DFT results

r2SCAN+rVV10 run on orthorhombic BaLaCuTeSe₂ in Cmcm finished: band centre from the valence band top (filled shells, Cu 3d) = -1.80 eV, electrons per atom (filled shells, Te 5s) = 1.7, band centre from the valence band top (filled shells, Te 5s) = -10.69 eV, electrons per atom (filled shells, Te 5p) = 4.9, band centre from the valence band top (filled shells, Te 5p) = -2.36 eV, electrons per atom (filled shells, Se 4p) = 5.0
r2SCAN+rVV10 run on rhombohedral TlAg₂BiI₆ in R3 finished: band centre from the valence band top (filled shells, Bi 6s) = -10.85 eV, electrons per atom (filled shells, Bi 6p) = 2.3, electrons per atom (filled shells, I 5p) = 5.3, band centre from the valence band top (filled shells, I 5p) = -2.14 eV